DFT results

When the (100) surface of InAl2NP2 (space group Imm2) (9.4 Å film) is calculated with HSE06, the calculated band gap is 2.15 eV.

We ran PBEsol on trigonal Al3Cu2Rh (space group No. 164) and found that its calculated band gap is 0.00 eV.

We ran HSE06 on RbNbI4Cl2 (space group P-1) and found that its calculated band gap is 1.23 eV.

In the lab, bulk GaSb (F-43m) shows a band gap of 0.73 eV (298 K). When the tetragonal GaSb (001) surface (space group No. 136) (8.7 Å thin film) is calculated with LAK, the calculated band gap is 0.95 eV.

We ran HSE06 on the monoclinic ZnY6Se5 (010) surface (space group No. 12) (18.2 Å thin film) and found that its calculated band gap is 0.00 eV.

When monoclinic Pb4MgSe5 (space group No. 12) is calculated with vdW-DF-C09, the calculated band gap is 0.65 eV.

When the tetragonal MoGeSi (110) surface (space group No. 123) (4.6 Å thin film) is calculated with LDA, the calculated band gap is 0.00 eV.

We ran PBEsol on the (100) surface of AlNbO4 (space group I41md) (9.7 Å film) and found that its calculated band gap is 1.89 eV.